Simulation summary

- the gas-phase dissociation CF3COF⁻ → CF3CO⁻ + F, parent molecule: trifluoroacetyl fluoride: ωB97M-V//ωB97X-D3(BJ) (remark: not checked against measurements) energy of dissociation at 0 K 4.01 eV